When C_O-H complex near the a-HfO₂/a-InGaZnO₄ interface (distance from interface 1 into the amorphous InGaZnO₄: 3.1 Å) is calculated with HSE06 (remark: one site in one model; one charge is only metastable; the glass itself may hold the carrier; the passivant doesn't stay bonded at the defect; includes a wider rearrangement of the stack; an unsure charge correction; its depth differs with its charge; this method missed its lab check), the transition level above valence band of amorphous InGaZnO4 (+7/+3) is 3.13 eV and the transition level above valence band of amorphous InGaZnO4 (+5/+4) is 3.28 eV. When C on O's site with added H near the interface of amorphous SiO2 on amorphous InGaZnO4 (2.5 Å into the amorphous InGaZnO4 from interface 2) is calculated with HSE06 (remark: one site in one model; one charge is only metastable; the glass itself may hold the carrier; includes a wider rearrangement of the stack; its depth differs with its charge; this method missed its lab check), the transition level above valence band of amorphous InGaZnO4 (+1/0) is 3.24 eV. When C on O's site with added H near the interface of amorphous Al2O3 on amorphous InGaZnO4 (1.2 Å into the amorphous InGaZnO4 from interface 1) is calculated with HSE06 (remark: one site in one model; one charge is only metastable; the passivant doesn't stay bonded at the defect; includes a wider rearrangement of the stack; its depth differs with its charge; this method missed its lab check), the transition level above valence band of amorphous InGaZnO4 (+5/+4) is 4.59 eV and the transition level above valence band of amorphous InGaZnO4 (+1/0) is 3.98 eV.